DFT results

Task: estimate the r2SCAN+rVV10 result for the reaction HfCl4 → HfCl3* + Cl* (opening one of the surface's Si-O bonds) on amorphous SiO2 with 4.1 Si-CH3 per nm² (1.45 nm² cell) (remark: an unconfirmed saddle; one patch of a glass that a learned potential made; the slab may have a lower form).
Answer: Hf–O separation at the saddle point for the bond that forms 2.09 Å, Cl–Si separation at the saddle point for the bond that forms 2.31 Å, dTS(Hf–Cl) of the bond cleaved in the reaction 2.56 Å, dTS(O–Si) of the bond cleaved in the reaction 2.18 Å and lower bound on the imaginary frequency of the transition state 116 cm^-1